{"compound": "trigonal (NH4)2CrF5·6H2O", "space_group": "P-3c1", "method": "r2SCAN+U+rVV10", "electrons per atom (filled shells, N 2p)": 4.3, "band centre from the valence band top (filled shells, N 2p) [eV]": -6.27, "electrons per atom (filled shells, H 1s)": 0.4, "band centre from the valence band top (filled shells, H 1s) [eV]": -6.74, "electrons per atom (filled shells, Cr 3d)": 4.0, "band centre from the valence band top (filled shells, Cr 3d) [eV]": -1.79}
{"compound": "hexagonal IrTi3Zr2", "space_group": "P6_3/mmc", "method": "DFT-r2SCAN", "electrons per atom (filled shells, Zr 4d)": 3.2, "band centre from the Fermi level (filled shells, Zr 4d) [eV]": -1.22, "electrons per atom (filled shells, Ti 3d)": 2.9, "band centre from the Fermi level (filled shells, Ti 3d) [eV]": -1.36, "electrons per atom (filled shells, Ir 5d)": 8.0, "band centre from the Fermi level (filled shells, Ir 5d) [eV]": -3.43}
{"compound": "triclinic C13H12N4O9S", "space_group": "P-1", "method": "r2SCAN+rVV10", "electrons per atom (filled shells, N 2p)": 3.0, "band centre from the valence band top (filled shells, N 2p) [eV]": -6.77, "electrons per atom (filled shells, S 3p)": 1.6, "band centre from the valence band top (filled shells, S 3p) [eV]": -7.02}
{"compound": "orthorhombic Al4CuRu3", "space_group": "Pmmm", "method": "DFT-r2SCAN", "electrons per atom (filled shells, Ru 4d)": 7.7, "band centre from the Fermi level (filled shells, Ru 4d) [eV]": -2.42, "electrons per atom (filled shells, Cu 3d)": 9.7, "band centre from the Fermi level (filled shells, Cu 3d) [eV]": -3.92, "electrons per atom (filled shells, Al 3p)": 2.1, "band centre from the Fermi level (filled shells, Al 3p) [eV]": -4.12}
{"compound": "tetragonal MnTlSeF2", "space_group": "P4/mmm", "method": "DFT-r2SCAN", "electrons per atom (filled shells, Se 4p)": 4.5, "band centre from the Fermi level (filled shells, Se 4p) [eV]": -3.06, "electrons per atom (filled shells, F 2p)": 5.7, "band centre from the Fermi level (filled shells, F 2p) [eV]": -5.30}
{"compound": "tetragonal Ru2CeGe2", "space_group": "I4/mmm", "method": "DFT-r2SCAN", "electrons per atom (filled shells, Ge 4s)": 1.3, "band centre from the Fermi level (filled shells, Ge 4s) [eV]": -9.22, "electrons per atom (filled shells, Ge 4p)": 2.7, "band centre from the Fermi level (filled shells, Ge 4p) [eV]": -3.38}
{"compound": "tetragonal Al2CaCl8", "space_group": "I4_1/acd", "method": "r2SCAN+rVV10", "electrons per atom (filled shells, Al 3p)": 1.5, "electrons per atom (filled shells, Cl 3p)": 5.5, "band centre from the valence band top (filled shells, Cl 3p) [eV]": -1.43}
{"compound": "Rb2TlZn2F7", "space_group": "I4/mmm", "method": "DFT-r2SCAN", "electrons per atom (filled shells, Zn 3d)": 10, "band centre from the valence band top (filled shells, Zn 3d) [eV]": -3.78, "electrons per atom (filled shells, F 2p)": 5.8, "band centre from the valence band top (filled shells, F 2p) [eV]": -2.83}
{"compound": "tetragonal Mg3Y2Ba", "space_group": "P4/mmm", "method": "DFT-r2SCAN", "electrons per atom (filled shells, Ba 5p)": 6.0, "band centre from the Fermi level (filled shells, Ba 5p) [eV]": -14.17, "electrons per atom (filled shells, Y 4d)": 2.5, "band centre from the Fermi level (filled shells, Y 4d) [eV]": -1.04}
{"compound": "cubic SnLa7", "space_group": "Fm-3m", "method": "DFT-r2SCAN", "electrons per atom (filled shells, Sn 5p)": 2.9, "band centre from the Fermi level (filled shells, Sn 5p) [eV]": -1.62}
{"compound": "monoclinic PuYRb2Se4", "space_group": "P2/m", "method": "r2SCAN+rVV10", "electrons per atom (filled shells, Rb 4p)": 6.0, "band centre from the valence band top (filled shells, Rb 4p) [eV]": -11.50, "electrons per atom (filled shells, Y 4d)": 1.7, "electrons per atom (filled shells, Pu 6d)": 2.0, "electrons per atom (filled shells, Pu 5f)": 5.3, "band centre from the valence band top (filled shells, Pu 5f) [eV]": -0.78}
{"compound": "C6H6N4NiS2", "space_group": "P212121", "method": "r2SCAN+rVV10", "electrons per atom (filled shells, H 1s)": 0.6, "band centre from the valence band top (filled shells, H 1s) [eV]": -6.27, "electrons per atom (filled shells, S 3p)": 4.3, "band centre from the valence band top (filled shells, S 3p) [eV]": -2.23}